Task: estimate the PBEsol ΔSCF on HSE06+D3(BJ) geometries result for an O atom (bonded to 2 Al at 1.68 to 1.72 Å with an angle of 116°; 0.0 Å from the defect's centre; 1.5 Å into the amorphous Al2O3 from the interface) at an O dangling bond (backed by two Al) (charge -1; 1.5 Å into the amorphous Al2O3 from the interface) in a stack of amorphous Al2O3 on monolayer WSe2 (remark: atoms' shifts narrowly missed their lab check; one small model of the interface).
Answer: O 1s core-level shift with respect to the mean binding energy in the interior of a-Al2O3 without the defect -1.81 eV, initial-state (IS) core-level shift ΔE_IS of O 1s, with the mean binding energy inside the defect-free amorphous Al2O3 taken as zero -1.55 eV and total minus initial-state O 1s BE shift, both measured from the mean line inside the amorphous Al2O3 with the defect absent -0.26 eV

Q: What does r2SCAN ΔSCF give for an O atom (bonded to 1 Hf at 2.06 Å and 3 W at 2.08 to 2.19 Å; 2.9 Å from the defect's centre; 1.3 Å outside the electrode's outer plane) at C on O's site (1.5 Å outside the electrode's outer plane) in a stack of monoclinic HfO2(010) film with W(110) top and bottom electrodes and 5.6 × 10¹⁴ cm⁻² of extra oxygen (remark: atoms' shifts narrowly missed their lab check; one small model of the interface; the shift's zero is unsure by a few tenths of an eV)?
A: The ΔE_B(O 1s) with respect to the mean E_B 3 to 5.5 Å from the metal in monoclinic HfO2(010) without the defect is 0.42 eV.

Task: estimate the PBEsol ΔSCF on r2SCAN+rVV10 geometries result for an O atom (bonded to 2 H, and to Hf of the surface; donating an H bond to O) of intact adsorbed H2O on amine-functionalized monoclinic HfO2(001) bearing 3.8 bridging NH2 and 3.8 bridging OH groups per square nanometer (θ = 0.95 nm⁻²) (remark: not checked against measurements; the surface is metastable, as it has a lower form; at best metastable, as a reacted form is lower).
Answer: O 1s core-level shift with respect to O bound to 2 H atoms in gaseous H2O -1.39 eV

Task: estimate the HSE06 ΔSCF on r2SCAN geometries result for an O atom (neighbours Zn at 2.00 Å (which has 4 O), Zn at 2.08 Å (6 O), In at 2.11 Å (5 O), In at 2.16 Å (5 O); 2.46 Å from the defect) at an O vacancy (charge +2; the missing O was bonded to 2 In and 1 Zn; nearest metals In at 2.3 Å, Zn at 2.6 Å, Zn at 2.8 Å, In at 2.9 Å and Zn at 3.2 Å) in amorphous In-Ga-Zn oxide (In:Ga:Zn = 2:1:2) (remark: not checked against measurements; a learned potential made the glass; without the cell's charged background, about 0.2 eV higher per unit of positive charge).
Answer: O 1s binding energy relative to the average for oxygen in the defect-free film 0.23 eV